DFT results

Compound; Case; Functional; Remark; Energy change on adsorption of the intact molecule (negative if bound) [eV]
a-SiO2 with an OH site density of 4.1 sites/nm²; (tert-butyl)(dimethylamino)dimethylsilane adsorbed, simulation cell cross-section 1.45 nm²; HSE06-D3(BJ)//r²SCAN+rVV10; "not checked against measurements; one patch of a glass that a learned potential made; the slab has a lower form"; -1.14